Relaxed structures from a DFT study of Mo on Sb's site in BiSbTe3 (P2/m)

They can include metastable forms and reference structures, such as a clean host or a free molecule. Learned potentials proposed many of the starting structures, and made any amorphous part.

A periodic cell (Bi10MoSb9Te30, charge +3), relaxed in r2SCAN+rVV10 with forces of up to 0.24 eV/Å left:
50
Lattice="-7.5259 8.6777 0.0044 5.0161 4.3389 10.3884 2.5098 8.6777 -10.3928" pbc="T T T"
Sb 1.278 10.854 -8.378
Bi -2.513 12.988 -8.37
Te 0.112 13.025 -6.672
Te 0.107 8.72 -6.647
Te 3.705 10.847 -6.608
Te -3.848 15.191 -6.617
Te -1.202 6.5 -3.812
Te -1.189 15.197 -3.736
Te -5.101 13.043 -3.649
Te 2.321 8.883 -3.491
Te -0.98 10.872 -3.52
Te 2.366 12.81 -3.5
Sb 1.146 6.472 -2.001
Bi -2.558 8.595 -2.007
Sb -6.287 10.816 -2.018
Mo 1.178 10.816 -1.978
Bi 5.085 12.996 -2.046
Sb 1.268 15.159 -2.006
Bi -2.462 17.389 -2.026
Bi -2.535 13.107 -1.939
Te 0.117 8.873 -0.22
Te 3.528 10.854 -0.213
Te 0.166 12.837 -0.181
Te 0.009 4.36 -0.064
Te 0.034 17.359 -0.054
Te -3.757 6.521 -0.044
Te 3.737 6.507 -0.027
Te -3.755 10.83 -0.013
Te 3.778 15.198 -0.01
Te 0.014 21.666 -0.008
Bi 2.484 4.34 2.013
Bi -5.032 8.706 2.025
Bi 2.483 8.731 2.032
Sb -1.238 10.849 1.957
Sb -1.263 15.199 1.97
Sb -1.237 6.476 2.059
Sb 6.342 10.894 2.058
Bi 2.505 13.005 2.052
Te -2.398 12.985 3.641
Te 5.11 8.612 3.653
Te -2.396 8.69 3.661
Te 1.188 15.182 3.724
Te 1.229 6.513 3.754
Te 1.202 10.835 3.774
Te 3.815 6.477 6.58
Te -3.7 10.846 6.609
Te -0.094 8.648 6.671
Te -0.054 13.033 6.672
Bi 2.505 8.627 8.313
Sb -1.258 10.818 8.363

A periodic cell (Bi10MoSb9Te30, charge +1, atomic moments summing to 1.9 μB), relaxed in r2SCAN+rVV10:
50
Lattice="-7.5259 8.6777 0.0044 5.0161 4.3389 10.3884 2.5098 8.6777 -10.3928" pbc="T T T"
Sb 1.289 10.878 -8.4
Bi -2.534 13.016 -8.418
Te 0.077 8.699 -6.663
Te 0.093 13.029 -6.722
Te 3.719 10.846 -6.615
Te -3.832 15.194 -6.618
Te -1.2 6.501 -3.8
Te -1.189 15.19 -3.762
Te -5.096 13.038 -3.698
Te -1.025 10.851 -3.562
Te 2.313 8.836 -3.523
Te 2.361 12.858 -3.493
Bi -2.502 8.66 -2.071
Bi 5.044 12.987 -2.069
Bi -2.519 17.353 -2.055
Sb 1.213 6.503 -2.015
Sb -6.275 10.83 -2.024
Bi -2.487 13.019 -2.041
Sb 1.249 15.164 -1.996
Mo 1.248 10.85 -1.873
Te 0.091 8.832 -0.161
Te 3.582 10.855 -0.156
Te 0.114 12.863 -0.134
Te 0.005 4.324 -0.023
Te -3.758 6.514 -0.017
Te 3.744 6.5 -0.005
Te -3.758 10.83 -0.011
Te 3.767 15.194 0.006
Te 0.006 17.347 -0.013
Bi 2.501 4.349 2.025
Sb -1.244 6.492 2.046
Bi -5.033 8.704 2.024
Bi 2.502 8.687 1.994
Sb -1.218 10.847 1.956
Bi 2.507 13.01 2.036
Sb -1.251 15.206 2.004
Sb 6.332 10.903 2.081
Te 1.228 6.515 3.741
Te 5.111 8.624 3.677
Te -2.411 8.671 3.664
Te 1.213 10.834 3.75
Te -2.408 12.981 3.66
Te 1.2 15.181 3.712
Te 3.808 6.495 6.596
Te -3.72 10.837 6.615
Te -0.094 8.669 6.693
Te -0.074 13.027 6.668
Bi 2.517 8.65 8.331
Sb -1.255 10.83 8.386
Te -2.504 13.005 10.388

A periodic cell (Bi10MoSb9Te30, charge -1), relaxed in r2SCAN+rVV10:
50
Lattice="-7.5259 8.6777 0.0044 5.0161 4.3389 10.3884 2.5098 8.6777 -10.3928" pbc="T T T"
Te -5.004 17.349 -10.376
Sb 1.287 10.917 -8.403
Bi -2.566 13.03 -8.416
Te 0.105 13.026 -6.705
Te 0.083 8.666 -6.63
Te 3.722 10.853 -6.588
Te -3.88 15.209 -6.623
Te -1.208 6.494 -3.802
Te -5.087 13.062 -3.661
Te -1.187 15.185 -3.75
Te -0.998 10.879 -3.459
Te 2.289 8.903 -3.431
Te 2.324 12.814 -3.429
Bi -2.509 8.645 -2.078
Bi 5.056 12.99 -2.069
Sb 1.218 6.479 -2.03
Sb -6.264 10.832 -1.952
Mo 1.244 10.847 -1.951
Bi -2.485 13.059 -1.988
Sb 1.272 15.176 -2.004
Bi -2.496 17.352 -2.044
Te 0.102 8.874 -0.144
Te 3.561 10.852 -0.136
Te 0.119 12.82 -0.12
Te -0.009 4.284 0.026
Te -3.778 6.506 0.021
Te 3.721 6.522 0.034
Te -3.759 10.832 0.007
Te 3.771 15.192 0.023
Te -0.011 17.358 0.041
Sb -1.19 10.847 1.92
Bi -5.05 8.71 2.047
Bi 2.504 8.698 1.993
Sb -1.24 15.166 2.008
Bi 2.515 4.355 2.061
Sb -1.248 6.516 2.081
Sb 6.28 10.875 2.051
Bi 2.554 13.018 2.053
Te -2.422 8.637 3.688
Te 5.138 8.604 3.678
Te 1.194 10.861 3.744
Te -2.413 12.998 3.687
Te 1.197 15.178 3.739
Te 1.21 6.507 3.773
Te 3.808 6.504 6.632
Te -3.716 10.829 6.623
Te -0.086 8.67 6.726
Te -0.083 13.024 6.709
Bi 2.533 8.665 8.381
Sb -1.263 10.823 8.441

A periodic cell (Bi10MoSb9Te30, charge -1, atomic moments summing to 2 μB), relaxed in r2SCAN+rVV10 with forces of up to 0.15 eV/Å left:
50
Lattice="-7.5259 8.6777 0.0044 5.0161 4.3389 10.3884 2.5098 8.6777 -10.3928" pbc="T T T"
Sb 1.282 10.86 -8.451
Bi -2.535 13.015 -8.441
Te 0.094 8.697 -6.7
Te 0.092 13.021 -6.745
Te 3.712 10.852 -6.638
Te -3.847 15.202 -6.632
Te -1.196 6.505 -3.793
Te -1.221 15.176 -3.766
Te -5.073 13.044 -3.681
Te -1.017 10.861 -3.567
Te 2.313 8.836 -3.531
Te 2.318 12.849 -3.513
Bi 5.031 12.983 -2.082
Bi -2.512 17.344 -2.055
Sb 1.246 6.523 -2.001
Bi -2.485 8.673 -2.049
Sb -6.27 10.838 -1.994
Bi -2.483 13.029 -1.993
Sb 1.259 15.16 -1.992
Mo 1.232 10.841 -1.814
Te 0.074 8.811 -0.104
Te 3.611 10.849 -0.122
Te 0.085 12.88 -0.087
Te 0.002 4.324 -0.017
Te -3.764 6.51 -0.019
Te 3.757 6.519 0.009
Te -3.77 10.829 -0.006
Te 3.767 15.185 -0.023
Te -0.014 17.368 -0.019
Bi 2.491 4.349 2.02
Sb -1.27 6.475 2.014
Bi -5.039 8.703 2.012
Bi 2.494 8.685 2.011
Sb -1.229 10.845 1.956
Sb 6.339 10.871 2.017
Bi 2.532 13.009 2.017
Sb -1.232 15.202 2.022
Te -2.419 8.645 3.66
Te 5.131 8.646 3.663
Te 1.224 10.851 3.748
Te -2.407 13.007 3.659
Te 1.248 15.195 3.724
Te 1.212 6.499 3.753
Te 3.793 6.491 6.593
Te -3.723 10.824 6.603
Te -0.091 8.655 6.689
Te -0.07 13.039 6.683
Bi 2.535 8.664 8.33
Sb -1.256 10.83 8.405
Te -2.509 13.008 10.367

A periodic cell (Bi10MoSb9Te30, charge -3), relaxed in r2SCAN+rVV10:
50
Lattice="-7.5259 8.6777 0.0044 5.0161 4.3389 10.3884 2.5098 8.6777 -10.3928" pbc="T T T"
Sb 1.265 10.929 -8.462
Bi -2.582 13.026 -8.442
Te 0.067 8.621 -6.657
Te 0.087 13.005 -6.733
Te 3.743 10.863 -6.573
Te -3.893 15.188 -6.609
Te -1.202 6.505 -3.758
Te -1.242 15.159 -3.768
Te -5.099 13.044 -3.653
Te 2.292 12.75 -3.513
Te 2.238 8.972 -3.44
Te -0.97 10.891 -3.437
Bi 5.029 13.008 -2.123
Sb 1.352 15.129 -2.093
Bi -2.513 17.316 -2.099
Sb 1.251 6.497 -1.997
Bi -2.504 8.681 -2.044
Bi -2.498 13.052 -1.965
Sb -6.248 10.851 -1.943
Mo 1.261 10.886 -1.912
Te 0.119 8.874 -0.163
Te 3.578 10.844 -0.097
Te 0.068 12.824 -0.076
Te 0.011 4.3 0.041
Te -3.77 6.509 0.031
Te -3.76 10.832 0.032
Te 7.508 13.014 0.002
Te 3.769 15.168 0.015
Te -0.018 17.35 0.012
Te 3.751 6.534 0.058
Sb -1.179 10.877 1.912
Bi 2.501 8.692 1.993
Sb 6.289 10.845 1.997
Sb -1.186 15.189 1.994
Bi 2.506 4.375 2.105
Sb -1.295 6.539 2.08
Bi -5.081 8.703 2.07
Bi 2.575 12.994 2.054
Te -2.469 8.591 3.722
Te 5.134 8.606 3.66
Te -2.345 13.007 3.673
Te 1.194 6.488 3.806
Te 1.213 10.85 3.763
Te 1.274 15.189 3.766
Te 3.79 6.515 6.632
Te -3.729 10.826 6.604
Te -0.086 8.672 6.734
Te -0.081 13.036 6.726
Bi 2.551 8.691 8.401
Sb -1.269 10.844 8.456

A periodic cell (Bi10MoSb9Te30, charge -3, atomic moments summing to 2 μB), relaxed in r2SCAN+rVV10 with forces of up to 0.10 eV/Å left:
50
Lattice="-7.5259 8.6777 0.0044 5.0161 4.3389 10.3884 2.5098 8.6777 -10.3928" pbc="T T T"
Sb 1.314 10.91 -8.509
Bi -2.555 13.017 -8.468
Te 0.09 13.013 -6.801
Te 0.104 8.675 -6.728
Te 3.71 10.843 -6.666
Te -3.879 15.193 -6.673
Te -1.189 6.486 -3.772
Te -1.249 15.202 -3.756
Te -5.07 13.105 -3.668
Te 2.316 8.917 -3.488
Te -0.986 10.878 -3.529
Te 2.288 12.873 -3.481
Bi 5.023 12.971 -2.081
Bi -2.556 17.333 -2.054
Sb 1.283 6.49 -2.016
Bi -2.471 8.676 -2.041
Sb -6.249 10.755 -1.984
Bi -2.506 13.021 -1.997
Sb 1.227 15.141 -1.966
Mo 1.239 10.871 -1.798
Te 0.108 8.841 -0.118
Te 3.574 10.856 -0.118
Te 0.088 12.871 -0.094
Te 0.041 4.343 -0.033
Te -3.747 6.508 -0.024
Te -3.759 10.835 -0.012
Te -3.747 15.197 0.009
Te 3.751 15.174 -0.015
Te -0.039 17.36 -0.013
Sb -1.252 10.87 1.929
Bi 2.541 4.367 2.029
Sb -1.274 6.499 1.984
Bi -5.024 8.71 2.005
Bi 2.502 8.68 2.028
Sb 6.311 10.949 2.002
Bi 2.528 12.997 2.028
Sb -1.244 15.257 2.016
Te -2.441 8.601 3.644
Te 5.124 8.567 3.664
Te 1.216 10.837 3.745
Te -2.41 12.91 3.652
Te 1.246 15.21 3.706
Te 1.227 6.49 3.756
Te 3.794 6.466 6.603
Te -3.698 10.831 6.636
Te -0.098 8.671 6.73
Te -0.04 13.08 6.715
Bi 2.548 8.644 8.343
Sb -1.274 10.757 8.446
Te -2.516 13.006 10.358

A periodic cell (Bi10MoSb9Te30, atomic moments summing to 2.6 μB), relaxed in r2SCAN+rVV10 with forces of up to 0.16 eV/Å left:
50
Lattice="-7.5259 8.6777 0.0044 5.0161 4.3389 10.3884 2.5098 8.6777 -10.3928" pbc="T T T"
Sb 1.291 10.872 -8.442
Bi -2.539 13.027 -8.424
Te 0.083 8.695 -6.69
Te 0.1 13.024 -6.733
Te 3.712 10.857 -6.628
Te -3.846 15.209 -6.621
Te -1.196 6.505 -3.788
Te -1.21 15.17 -3.77
Te -5.077 13.035 -3.696
Te -1.018 10.852 -3.573
Te 2.332 8.831 -3.539
Te 2.348 12.852 -3.52
Bi -2.501 8.665 -2.057
Bi 5.037 12.993 -2.064
Bi -2.518 17.341 -2.051
Sb 1.244 6.521 -2.014
Sb -6.279 10.84 -2.019
Bi -2.479 13.014 -2.018
Sb 1.253 15.154 -2.005
Mo 1.244 10.842 -1.82
Te 0.071 8.808 -0.123
Te 3.619 10.854 -0.124
Te 0.088 12.877 -0.106
Te -0.004 4.32 -0.016
Te -3.763 6.506 -0.017
Te 3.753 6.511 0.001
Te -3.767 10.831 -0.014
Te 3.766 15.19 -0.012
Te -0.008 17.366 -0.009
Bi 2.497 4.345 2.014
Sb -1.249 6.478 2.017
Bi -5.024 8.709 2.019
Bi 2.498 8.68 2.008
Sb -1.217 10.847 1.956
Sb 6.334 10.892 2.026
Bi 2.516 13.022 2.024
Sb -1.243 15.22 2.028
Te -2.409 8.645 3.67
Te 5.116 8.646 3.676
Te 1.21 10.847 3.746
Te -2.412 13 3.665
Te 1.219 15.192 3.738
Te 1.204 6.495 3.754
Te 3.797 6.496 6.593
Te -3.724 10.83 6.611
Te -0.084 8.66 6.686
Te -0.082 13.032 6.673
Bi 2.53 8.662 8.335
Sb -1.267 10.821 8.388
Te -2.501 13.002 10.384

A periodic cell (Bi10MoSb9Te30, charge +2, atomic moments summing to 1.2 μB), relaxed in r2SCAN+rVV10 with forces of up to 0.11 eV/Å left:
50
Lattice="-7.5259 8.6777 0.0044 5.0161 4.3389 10.3884 2.5098 8.6777 -10.3928" pbc="T T T"
Sb 1.283 10.856 -8.364
Bi -2.52 13.016 -8.41
Te 0.077 8.701 -6.658
Te 0.099 13.034 -6.71
Te 3.726 10.842 -6.607
Te -3.826 15.199 -6.615
Te -1.195 6.495 -3.797
Te -1.197 15.211 -3.757
Te -5.112 13.023 -3.686
Te -1.022 10.858 -3.567
Te 2.307 8.865 -3.521
Te 2.36 12.842 -3.484
Bi -2.505 8.663 -2.084
Bi 5.051 12.985 -2.064
Bi -2.521 17.363 -2.051
Sb 1.197 6.488 -2.002
Sb -6.285 10.813 -2.029
Bi -2.495 13.032 -2.043
Sb 1.247 15.17 -1.986
Mo 1.241 10.843 -1.887
Te 0.101 8.85 -0.19
Te 3.563 10.86 -0.159
Te 0.132 12.86 -0.164
Te 0.009 4.349 -0.051
Te -3.751 6.514 -0.021
Te 3.751 6.499 -0.009
Te -3.756 10.833 -0.023
Te 3.769 15.195 0.006
Te 0.023 17.339 -0.039
Te 0.003 21.672 0.002
Bi 2.494 4.349 2.015
Sb -1.23 6.481 2.05
Bi -5.029 8.703 2.01
Bi 2.504 8.691 2.002
Sb -1.225 10.848 1.967
Bi 2.495 13.01 2.037
Sb -1.252 15.209 2.022
Sb 6.34 10.903 2.095
Te 1.232 6.509 3.748
Te 5.099 8.617 3.69
Te -2.398 8.688 3.655
Te -2.405 12.97 3.659
Te 1.198 15.185 3.725
Te 1.206 10.829 3.75
Te 3.802 6.483 6.589
Te -3.716 10.839 6.616
Te -0.096 8.666 6.696
Te -0.076 13.028 6.661
Bi 2.507 8.644 8.326
Sb -1.252 10.832 8.38

A periodic cell (Bi20MoSb19Te60, charge +1, atomic moments summing to 1.9 μB), relaxed in r2SCAN+rVV10:
100
Lattice="10.0357 4.3389 -10.3972 -2.5098 13.0166 10.3928 12.5419 4.3389 10.384" pbc="T T T"
Te 7.59 4.336 -6.71
Te 11.218 6.514 -6.648
Te 13.864 6.521 -3.787
Te 6.523 6.509 -3.569
Te 9.857 4.526 -3.518
Te 9.878 8.521 -3.508
Bi 12.558 8.67 -2.054
Bi 5.03 4.34 -2.048
Sb 16.295 6.512 -2.029
Sb 8.756 10.835 -2.01
Mo 8.774 6.531 -1.867
Te 7.623 4.497 -0.166
Te 11.106 6.508 -0.162
Te 7.612 8.518 -0.156
Te 3.76 2.167 -0.02
Te 3.759 6.505 -0.023
Te 15.052 8.684 -0.021
Te 11.287 10.856 -0.021
Te 7.534 13.024 -0.018
Sb 13.83 15.183 1.946
Bi 2.488 4.346 2.004
Bi 10.028 4.343 1.986
Sb 6.288 6.51 1.96
Sb 13.832 6.52 2.004
Bi 2.493 8.67 2.001
Bi 10.028 8.684 1.989
Bi 17.567 8.698 1.977
Sb 6.285 10.882 2.002
Sb 13.82 10.86 1.964
Sb 21.334 10.853 1.99
Bi 10.035 13.028 1.996
Bi 17.56 13.024 2.012
Sb 6.295 15.214 1.971
Bi 10.005 17.368 2.002
Te 5.088 4.336 3.65
Te 5.095 8.669 3.648
Te 5.087 12.984 3.637
Te 12.636 17.392 3.623
Te 1.188 6.502 3.735
Te 8.723 6.511 3.707
Te 16.222 6.5 3.686
Te 12.601 8.678 3.655
Te 8.73 10.847 3.722
Te 16.251 10.839 3.714
Te 12.626 13.02 3.657
Te 20.145 13.003 3.679
Te 8.705 15.193 3.73
Te 16.245 15.194 3.717
Te 3.829 6.513 6.622
Te 11.35 6.516 6.621
Te 3.825 10.838 6.624
Te 11.351 10.853 6.615
Te 3.824 15.191 6.613
Te 11.336 15.195 6.601
Te 18.883 15.19 6.607
Te 7.459 4.353 6.676
Te -0.08 8.658 6.692
Te 7.457 8.682 6.68
Te 14.982 8.694 6.678
Te 7.452 13.038 6.673
Te 14.976 13.012 6.673
Te 14.981 17.365 6.678
Bi 10.034 4.338 8.334
Bi 2.513 8.667 8.345
Bi 10.041 8.685 8.335
Bi 2.512 13.013 8.337
Bi 10.033 13.02 8.331
Bi 17.573 13.012 8.323
Bi 10.034 17.368 8.328
Bi 17.571 17.358 8.329
Sb 6.262 6.504 8.373
Sb 13.784 6.515 8.368
Sb -1.271 10.85 8.38
Sb 13.78 10.845 8.377
Sb 6.259 10.853 8.367
Sb 6.244 15.209 8.367
Sb 13.775 15.183 8.352
Te 8.781 6.511 10.374
Te 5.023 8.686 10.367
Te 12.536 8.673 10.371
Te 1.255 10.858 10.371
Te 8.781 10.852 10.366
Te 5.018 13.022 10.355
Te 12.534 13.014 10.367
Te 8.78 15.191 10.359
Te 16.307 15.183 10.361
Te 12.524 17.357 10.357
Te 16.308 19.522 10.358
Bi 15.024 17.331 12.34
Sb 11.299 10.844 12.371
Bi 7.52 13.025 12.38
Sb 3.769 15.183 12.371
Sb 11.291 15.179 12.352
Te 10.089 17.351 14.043
Te 10.095 13.008 14.052
Te 6.21 15.192 14.102
Te 13.728 15.178 14.1
Te 8.843 15.199 17.01
Te 12.465 17.363 17.068
Te 10.037 17.352 20.757

A periodic cell (Bi20MoSb19Te60, charge +2, atomic moments summing to 1.2 μB), relaxed in r2SCAN+rVV10:
100
Lattice="10.0357 4.3389 -10.3972 -2.5098 13.0166 10.3928 12.5419 4.3389 10.384" pbc="T T T"
Te 7.596 4.333 -6.701
Te 11.223 6.525 -6.655
Te 13.866 6.525 -3.786
Te 6.526 6.507 -3.562
Te 9.856 4.554 -3.51
Te 9.866 8.499 -3.497
Bi 5.016 4.336 -2.06
Bi 12.558 8.667 -2.052
Sb 16.297 6.516 -2.029
Sb 8.757 10.848 -2.01
Mo 8.761 6.529 -1.854
Te 7.627 4.523 -0.188
Te 11.093 6.511 -0.166
Te 7.62 8.508 -0.179
Te 3.754 2.165 -0.034
Te 3.755 6.507 -0.037
Te 15.049 8.686 -0.016
Te 11.291 10.86 -0.025
Te 7.529 13.014 -0.032
Sb 6.291 6.515 1.939
Sb 13.825 15.178 1.948
Bi 10.038 4.344 1.99
Bi 2.48 4.355 1.99
Sb 13.83 6.521 1.997
Bi 2.486 8.67 1.987
Bi 10.039 8.693 1.987
Bi 17.57 8.699 1.983
Sb 6.281 10.889 1.995
Sb 13.82 10.86 1.968
Sb 21.334 10.858 1.99
Bi 10.035 13.033 1.991
Bi 17.563 13.027 2.017
Sb 6.293 15.221 1.98
Bi 10.008 17.371 1.997
Te 5.1 4.369 3.627
Te 5.106 8.646 3.63
Te 5.084 12.982 3.638
Te 12.636 17.41 3.622
Te 1.182 6.504 3.728
Te 8.705 6.522 3.693
Te 16.217 6.501 3.683
Te 12.603 8.686 3.656
Te 16.248 10.842 3.718
Te 8.723 10.855 3.716
Te 12.625 13.038 3.657
Te 20.145 13.001 3.686
Te 8.706 15.195 3.727
Te 16.24 15.2 3.717
Te 3.831 6.511 6.633
Te 11.338 6.519 6.613
Te 3.834 10.833 6.622
Te 11.343 10.856 6.612
Te 3.821 15.187 6.615
Te 11.332 15.199 6.602
Te 18.878 15.191 6.611
Te 7.452 4.358 6.678
Te -0.082 8.645 6.702
Te 7.449 8.686 6.681
Te 14.976 8.695 6.669
Te 14.974 13.019 6.666
Te 7.445 13.052 6.68
Te 14.978 17.372 6.673
Bi 10.031 4.341 8.332
Bi 2.518 8.671 8.348
Bi 10.038 8.683 8.334
Bi 2.501 13.013 8.333
Bi 10.034 13.023 8.333
Bi 17.559 13.018 8.316
Sb 13.774 15.193 8.347
Bi 10.037 17.371 8.331
Bi 17.562 17.364 8.324
Sb 6.264 6.502 8.378
Sb 13.777 6.516 8.359
Sb 6.258 10.846 8.374
Sb 13.776 10.849 8.363
Sb -1.279 10.855 8.376
Sb 6.247 15.198 8.362
Te 5.02 13.048 10.339
Te 8.781 6.512 10.377
Te 5.023 8.698 10.368
Te 12.536 8.672 10.364
Te 1.25 10.86 10.37
Te 8.78 10.853 10.367
Te 12.532 13.014 10.363
Te 8.781 15.198 10.356
Te 16.305 15.187 10.355
Te 12.524 17.358 10.358
Te 16.303 19.526 10.355
Bi 15.024 17.337 12.337
Sb 11.291 10.847 12.377
Bi 7.523 13.029 12.381
Sb 3.769 15.181 12.361
Sb 11.291 15.18 12.352
Te 10.09 17.355 14.042
Te 10.094 13.011 14.054
Te 6.202 15.201 14.097
Te 13.735 15.176 14.097
Te 8.836 15.204 17.005
Te 12.459 17.353 17.062
Te 10.037 17.356 20.751

A periodic cell (Bi20MoSb19Te60, charge +3), relaxed in r2SCAN+rVV10:
100
Lattice="10.0357 4.3389 -10.3972 -2.5098 13.0166 10.3928 12.5419 4.3389 10.384" pbc="T T T"
Te 10.033 4.339 -10.371
Te 7.61 4.347 -6.641
Te 11.216 6.52 -6.592
Te 13.882 6.53 -3.736
Te 6.535 6.518 -3.489
Te 9.859 4.573 -3.421
Te 9.859 8.468 -3.414
Bi 4.977 4.278 -1.964
Sb 16.323 6.524 -1.998
Bi 12.601 8.672 -1.986
Sb 8.741 10.87 -1.963
Mo 8.697 6.488 -1.933
Te 7.656 4.552 -0.205
Te 11.038 6.52 -0.172
Te 7.644 8.471 -0.176
Te 3.756 2.171 -0.011
Te 3.75 6.503 0.02
Te 15.055 8.684 0.02
Te 11.289 10.861 0.026
Te 18.815 10.858 0.02
Te 7.523 13.011 0.012
Te 15.06 13.036 0.023
Te 11.292 15.205 0.016
Bi 10.037 4.357 2.043
Sb 6.291 6.521 1.999
Bi 2.464 8.667 2.046
Bi 10.035 8.674 2.04
Bi 17.578 8.723 2.043
Sb 6.281 10.871 2.036
Sb 13.813 10.857 1.999
Sb 21.341 10.871 2.043
Bi 10.032 13.012 2.033
Sb 6.298 15.216 2.026
Sb 13.822 15.158 1.999
Bi 2.47 4.353 2.051
Sb 13.823 6.519 2.053
Bi 17.559 13.032 2.064
Bi 9.988 17.345 2.063
Te 5.102 4.389 3.681
Te 5.098 8.648 3.677
Te 12.602 8.691 3.706
Te 5.091 12.982 3.692
Te 12.617 13.05 3.709
Te 12.624 17.416 3.684
Te 1.173 6.508 3.789
Te 8.712 6.524 3.766
Te 16.202 6.518 3.753
Te 8.716 10.844 3.761
Te 16.233 10.855 3.767
Te 20.143 13.004 3.754
Te 8.703 15.195 3.788
Te 16.239 15.215 3.764
Te 11.345 6.517 6.641
Te 3.821 10.818 6.636
Te 11.352 10.86 6.641
Te 11.346 15.215 6.649
Te 7.465 4.353 6.71
Te 3.824 6.497 6.665
Te -0.087 8.646 6.739
Te 7.455 8.677 6.709
Te 14.982 8.67 6.731
Te 7.437 13.039 6.729
Te 14.991 13.024 6.725
Te 3.818 15.179 6.656
Te 18.876 15.19 6.658
Te 14.986 17.369 6.697
Bi 10.041 4.358 8.37
Sb 6.273 6.51 8.404
Sb 13.756 6.505 8.407
Bi 2.513 8.671 8.379
Bi 10.041 8.696 8.36
Sb 6.248 10.831 8.405
Sb -1.278 10.861 8.412
Sb 13.768 10.85 8.421
Bi 2.492 12.988 8.352
Bi 10.031 13.025 8.378
Bi 17.531 13.079 8.417
Sb 6.213 15.146 8.432
Sb 13.776 15.207 8.389
Bi 10.091 17.385 8.408
Bi 17.563 17.39 8.357
Te 12.532 8.676 10.409
Te 8.772 10.857 10.4
Te 12.524 13.015 10.41
Te 5.025 13.052 10.361
Te 8.773 15.202 10.393
Te 16.288 15.185 10.386
Te 12.537 17.36 10.387
Te 16.301 19.526 10.403
Sb 11.293 10.853 12.428
Bi 7.524 13.024 12.42
Sb 3.766 15.177 12.446
Sb 11.281 15.173 12.389
Bi 15.024 17.364 12.432
Te 10.092 13.03 14.098
Te 6.213 15.219 14.15
Te 13.713 15.192 14.149
Te 10.079 17.367 14.094
Te 8.842 15.2 17.038
Te 12.446 17.339 17.09

A periodic cell (Bi20MoSb19Te60, atomic moments summing to 2.6 μB), relaxed in r2SCAN+rVV10:
100
Lattice="10.0357 4.3389 -10.3972 -2.5098 13.0166 10.3928 12.5419 4.3389 10.384" pbc="T T T"
Te 7.596 4.337 -6.712
Te 11.219 6.509 -6.643
Te 13.861 6.512 -3.777
Te 6.528 6.504 -3.577
Te 9.872 4.515 -3.515
Te 9.874 8.506 -3.504
Bi 5.041 4.354 -2.042
Sb 16.293 6.505 -2.015
Bi 12.546 8.675 -2.045
Sb 8.777 10.822 -2.01
Mo 8.768 6.509 -1.817
Te 7.61 4.482 -0.131
Te 11.114 6.509 -0.134
Te 7.611 8.531 -0.129
Te 3.77 2.17 -0.011
Te 3.761 6.506 -0.006
Te 15.054 8.675 -0.016
Te 11.297 10.854 -0.01
Te 7.526 13.019 -0.007
Sb 13.832 15.179 1.944
Bi 2.491 4.334 2.019
Bi 10.027 4.341 2.009
Sb 6.293 6.51 1.97
Sb 13.844 6.511 2.025
Bi 2.486 8.664 2.023
Bi 10.028 8.68 2.005
Bi 17.563 8.689 1.991
Sb 21.335 10.849 1.991
Sb 6.273 10.876 2.027
Sb 13.822 10.856 1.976
Bi 10.03 13.028 2.013
Bi 17.56 13.016 2.022
Sb 6.302 15.199 1.958
Bi 10.012 17.366 2.005
Te 5.094 4.348 3.666
Te 8.716 6.514 3.736
Te 16.228 6.503 3.719
Te 5.093 8.672 3.669
Te 12.609 8.681 3.671
Te 8.72 10.849 3.737
Te 16.25 10.845 3.735
Te 5.084 13.001 3.662
Te 12.619 13.03 3.668
Te 20.142 13.015 3.689
Te 8.708 15.205 3.737
Te 16.24 15.191 3.733
Te 12.623 17.379 3.664
Te 1.182 6.497 3.755
Te 3.823 6.498 6.621
Te 11.363 6.506 6.618
Te 3.834 10.845 6.621
Te 11.361 10.849 6.615
Te 3.838 15.195 6.62
Te 11.348 15.19 6.609
Te 18.892 15.169 6.614
Te 7.458 4.334 6.684
Te -0.064 8.655 6.689
Te 7.46 8.676 6.686
Te 14.993 8.679 6.678
Te 7.462 13.032 6.681
Te 14.992 13.002 6.676
Te 14.989 17.349 6.682
Bi 10.046 4.337 8.337
Bi 2.52 8.678 8.344
Bi 10.051 8.686 8.336
Bi 2.527 13.025 8.345
Bi 10.043 13.023 8.338
Bi 17.585 12.998 8.329
Bi 17.58 17.344 8.339
Bi 10.029 17.365 8.331
Sb 6.258 6.501 8.379
Sb 13.798 6.514 8.37
Sb -1.261 10.835 8.387
Sb 13.791 10.846 8.376
Sb 6.264 10.862 8.377
Sb 6.267 15.219 8.374
Sb 13.786 15.183 8.375
Te 8.783 6.509 10.376
Te 5.025 8.683 10.383
Te 12.544 8.674 10.375
Te 8.784 10.848 10.374
Te 1.26 10.851 10.377
Te 5.019 13.018 10.381
Te 12.542 13.012 10.376
Te 8.784 15.188 10.377
Te 16.304 15.176 10.375
Te 12.536 17.352 10.372
Te 16.307 19.52 10.361
Sb 11.301 10.836 12.379
Bi 7.518 13.013 12.399
Sb 3.762 15.157 12.411
Sb 11.298 15.176 12.361
Bi 15.027 17.325 12.354
Te 10.102 13.017 14.065
Te 6.209 15.193 14.129
Te 13.727 15.189 14.124
Te 10.097 17.357 14.064
Te 8.85 15.176 17.012
Te 12.478 17.348 17.073
Te 10.034 17.353 20.769
